{"formula": "HfO2", "sg": "P42/nmc", "case": "interstitial Fe", "xc": "r2SCAN with HSE06 band edges", "remark": "a lower state may be missing; less sure for a partly filled d or f shell; the host's gap may be too narrow", "(3+/4+) thermodynamic transition level above the valence band edge [eV]": 2.05, "(3+/4+) thermodynamic transition level below the conduction band edge [eV]": 4.31, "(2+/3+) thermodynamic transition level above the valence band edge [eV]": 2.78, "(2+/3+) thermodynamic transition level below the conduction band edge [eV]": 3.59, "(+/2+) thermodynamic transition level above the valence band edge [eV]": 3.54, "(+/2+) thermodynamic transition level below the conduction band edge [eV]": 2.83}
{"formula": "diamond cubic elemental silicon", "sg": "Fd3̄m, no. 227", "case": "Nᵢ center, ground-state configuration in each charge state", "xc": "r2SCAN", "(-/0) thermodynamic transition level above the valence band edge [eV]": 0.58, "d(E_T − E_V)/dp, 0/-1 level [meV/GPa]": 36, "shift per unit pressure of the (0/-1) trap depth measured from the conduction band edge, E_C − E_T [meV/GPa]": -53}
{"formula": "magnesium aluminium oxide spinel", "sg": "Fd3̄m, no. 227", "case": "Na_Al center", "xc": "HSE06", "remark": "the host's gap may be too narrow", "(2-/-) thermodynamic transition level above the valence band edge [eV]": 1.63, "(2-/-) thermodynamic transition level below the conduction band edge [eV]": 5.55}
{"formula": "monoclinic ZrO2", "sg": "P21/c", "case": "interstitial C, in its lowest form at each charge", "xc": "DD-r2SCAN", "remark": "not checked against measurements", "(2+/4+) thermodynamic transition level above the valence band edge [eV]": 2.72, "d(E_T − E_V)/dp, +4/+2 level [meV/GPa]": -40, "shift per unit pressure of the (+4/+2) trap depth measured from the conduction band edge, E_C − E_T [meV/GPa]": 42}
{"formula": "cubic indium monoarsenide", "sg": "F4̄3m, no. 216", "case": "Zr_In center", "xc": "r2SCAN+rVV10 with HSE06 band edges + a hydrogenic model with r2SCAN's band mass", "remark": "spin-orbit coupling matters here, and is left out; less sure for a partly filled d or f shell; this method missed its lab check", "(0/+) thermodynamic transition level above the valence band edge [eV]": 0.42, "(0/+) thermodynamic transition level below the conduction band edge [eV]": 0.00}
{"formula": "interstitial O in non-crystalline In-Zn oxide of metal ratio In:Zn = 1:3", "case": "at a site where it rests at charge 0 as a peroxide ion, with O bonded to Zn at 2.12 Å, In at 2.16 Å, and O bonded to Zn at 1.99 Å, Zn at 2.04 Å, Zn at 2.13 Å", "xc": "r2SCAN", "remark": "a learned potential made the glass; not checked against measurements, and a related check on crystals missed; one site in one model", "(2-/0) thermodynamic transition level above the valence band edge [eV]": 0.42}
{"formula": "CuAu-I ordered In₀.₅Ga₀.₅As", "sg": "P4̄m2, no. 115", "case": "Hᵢ–Si_In pair, ordered phase of the alloy, minimum-energy defect configuration at each q", "xc": "HSE06", "remark": "the pair may not be bound; not checked against measurements", "(0/2+) thermodynamic transition level above the valence band edge [eV]": 0.35, "d(E_T − E_V)/dp, +2/0 level [meV/GPa]": -49, "shift per unit pressure of the (+2/0) trap depth measured from the conduction band edge, E_C − E_T [meV/GPa]": 153}
{"formula": "ZnInGaO4", "sg": "R3m", "case": "interstitial Cr", "xc": "HSE06", "remark": "a lower state may be missing; less sure for a partly filled d or f shell; the host's gap may be too narrow; the guest may have taken a host atom's site; this method missed its lab check", "(3+/4+) thermodynamic transition level above the valence band edge [eV]": 0.83, "(3+/4+) thermodynamic transition level below the conduction band edge [eV]": 2.20}